Calculated properties

DFT (LDA) run on ordered AlAs₀.₅Sb₀.₅ (R3m), +1.6% biaxial strain in the (10-10) plane finished: cell volume per atom = 25.8 A^3/atom
DFT (r2SCAN) run on Fe₅Co₃Ni₂ (Cmmm) finished: net magnetization = 2.22 μB/atom
DFT-PBEsol run on WRu₁₁ (R32) finished: calculated electronic band gap = 0.00 eV
GFN1-xTB (tight binding) run on Ga₇P₄As₃ (Cm) finished: modulus of rigidity (Hill average) = 34.57 GPa, isotropic Young's modulus in the Voigt–Reuss–Hill (VRH) scheme = 87.82 GPa